According to LAK on r2SCAN geometries, an O atom (bonded to 2 Ga and 1 Zn; 3.80 Å from the defect) at an O vacancy holding two H (charge +2; as one H on metal and a hydroxyl; the missing O was bonded to 2 In and 2 Zn; nearest metals In at 1.9 Å, In at 2.1 Å, Zn at 2.4 Å, Zn at 3.1 Å and Ga at 3.6 Å) in a-InGaZnO4 (low density, 5.53 g/cc) (remark: such values missed their lab check; a learned potential made the glass) has a quadrupole coupling C_Q of ¹⁷O of 4.83 MHz.